- the reaction CH3CH(CH2)CH3* → CH3C(CH2)CH3* + H* on Al-terminated Al3Ta(110) precovered with 17.2 Al per nm², 1.4 nm² cell: RPBE//rev-vdW-DF2 (remark: it binds differently on the clean surface) ΔE_TS relative to the clean surface (gas-phase reference for both) 0.42 eV
- zinc-blende ZnS, Ge_Zn center: DD-RSH-CAM shortest Ge–S bond length, q = -1 2.48 Å, Ge displacement from the ideal lattice site, charge state -1 0.94 Å
- ordered In0.125Al0.875N in Cm, P_Al center, chemically ordered alloy, 2a site, 4 N neighbors, mean bond length 1.91 Å: r2SCAN with HSE06 band edges (remark: a charge may not be stable; a further charge may be stable) lowest stable defect charge state -2 e
- hydroxylated α-cristobalite SiO2(101) (single silanols, 4.9 OH/nm²), band of the bend of CH bonded to two C and Mg (mixed with the C-C stretch of CH bonded to two C and Mg; the highest in wavenumber of 4 such; 2 modes per cell) at the reacting site after the step O-SiMe3* + MgCp2 → O-Mg(C5H5)* + Si(C5H5)Me3 (earlier: SiMe3(NMe2) binds at O-H and loses NMe2 as HNMe2), lateral cell size 1.6 nm²: r2SCAN+rVV10 (remark: the product may have lower forms) assigned motion's contribution to the vibrational band 78 %
- protolytic elimination of HBr from MoO2Br2 + CH3SH to form MoO2(CH3S)Br in the gas phase: CCSD(T)//ωB97X-D3(BJ) (remark: the same calculation in ωB97M-V missed its lab check on transition metals' reaction enthalpies) molar reaction enthalpy Δ_rH at T = 298 K 23.9 kJ mol⁻¹
- surface reaction Ni(CH3N(CH2)CH2CH2N(CH3)CH3)Cl2(ads) → NiCl2(ads) + CH3N(CH2)CH2CH2N(CH3)CH3(ads) on Al-terminated NiAl(100): r2SCAN+rVV10//rev-vdW-DF2 (remark: the same calculation in rev-vdW-DF2 missed its lab check) forward activation barrier from the adsorbed reactant 0.93 eV
- non-crystalline In-Ga oxide of metal composition In:Ga = 2:1, O atom (bonded to 4 In; 3.74 Å from the defect) at interstitial H (charge -1; as a hydroxyl; nearest metals In at 2.5 Å, In at 2.6 Å, In at 2.7 Å, Ga at 2.8 Å and Ga at 3.1 Å): HSE06 on r2SCAN geometries (remark: such values missed their lab check; a learned potential made the glass; metals trap two of the electrons, and in HSE06 such forms are almost never as stable as charge +1; includes a lasting rearrangement of the glass) ¹⁷O NMR quadrupolar coupling parameter C_Q 1.64 MHz
- zinc-blende gallium phosphide in F-43m, (V_Ga + Te_P) complex, global-minimum configuration found for each charge state: HSE06 (remark: the spin is unsure; not checked against measurements) minimum principal component of the elastic dipole tensor for q = 0 (positive = expansive) 0.3 eV, middle principal value of the elastic dipole tensor P_ij at q = 0 (positive = expands the crystal) 1.6 eV, P_1 in the 0 charge state (elastic dipole principal values ordered P_1 ≥ P_2 ≥ P_3, positive for dilatation of the crystal) 4.7 eV
- amorphous Ga2O3, O atom (bonded to 3 Ga at 1.88 to 1.95 Å), defect-free, quenched sample 8: LAK on r2SCAN geometries (remark: such values missed their lab check; a learned potential made the glass) ¹⁷O NMR quadrupolar coupling parameter C_Q 4.52 MHz
- CHCHCCC* → C2H2* + CCC* on Co/Si-terminated CoSi2(110): RPBE//rev-vdW-DF2 (remark: not checked against measurements) reaction energy with each species adsorbed separately 1.11 eV
- Si(110):H (1 H per top Si), etch step Cl2(g) → Cl (on the site's neighbour Si) + Cl (on the site's own Si), with the surface's Si-Si parted (the first reaction of Cl2 near the Si-Si back bond of (*Si)(*SiH)2SiH), periodic slab with a lateral area of 1.25 nm²: RPBE//r2SCAN+rVV10 (remark: not checked against measurements) ΔE_ads prior to reaction (< 0 when bound) 0.05 eV, ΔE (separated reactants → product) -1.55 eV
- magnesium oxide in Fm-3m, (N_O + F_O) complex, charge +1, spin 1/2, about C2 symmetry, nucleus: Mg with 4 O at 2.02 to 2.10 Å, 1 N at 2.10 Å and 1 F at 2.25 Å, 2.1 Å from the atom with the most spin, mean of 2 alike: PBEsol on HSE06 geometries (remark: the isotropic part lacks core polarization) isotropic hyperfine constant a(²⁵Mg) 3.11 MHz, anisotropic ²⁵Mg hyperfine coupling constant b (A∥ = a + 2b) -0.31 MHz
- diamond-cubic Ge in Fd-3m, Nb on Ge's site, neutral, 1 unpaired electron, Nb relaxed off the site, like an interstitial beside a vacancy: r2SCAN + T-matrix and Boltzmann transport (remark: this method missed its lab check; leaves out scattering by the defect's spin or reorientation; rough, as its electronic state depends on the k-points) lattice thermal conductivity at room temperature for a defect concentration of 1 × 10¹⁷ cm⁻³ 60.2 W/(m K), k_L (300 K, defect conc. 1e18 cm⁻³) 58.9 W/(m K), phononic thermal conductivity at room temperature with 1 × 10¹⁹ defects per cubic centimetre 49.9 W/(m K), lattice thermal conductivity (LTC) with 1 × 10^20 defects/cm^3 at room temperature 27.2 W/(m K)
- 4H-SiC(0001) passivated with one OH group per surface silicon, band of the antisymmetric deformation of CH3 bonded to N (mixed with the umbrella of CH3 bonded to N; 12 modes per cell) at the reacting site after the step O-H* + Hf(NMe2)4 → O-Hf(NMe2)3* + HNMe2, lateral cell size 1.0 nm²: r2SCAN+rVV10 (remark: not checked against measurements; an idealized termination; the product may have lower forms) surface-normal component of the infrared intensity per cell 16 km/mol
- bare Ta(110), ordered monolayer of the alcohol C10H5F17O (R-OH → RO* + ½ H2, R = 1H,1H,2H,2H-perfluorodecyl): BEEF-vdW on rev-vdW-DF2 geometries (remark: this kind of calculation missed its lab check) grafting density giving the lowest per-molecule energy (of 2.61, 3.26 and 3.72) 3.26 molecules/nm²
- pristine β-Si3N4(0001), Si atom (in Cl2HSi; bonded to H and 2 Cl, and to N of the surface) of reacted SiHCl3 (split into Cl2HSi (on N and Si) and Cl (on Si)), adsorption density 0.67 nm⁻²: HSE06 ΔSCF on r2SCAN+rVV10 geometries (remark: its lab check passed, but had no case like this; the surface is metastable, as it has a lower form; other products may be lower) binding energy E_b of the silicon 2p3/2 level with respect to the vacuum level of the surface without adsorbates (calibrated to one measured line) 108.49 eV, Si 2p3/2 binding energy shift relative to the substrate peak 1.68 eV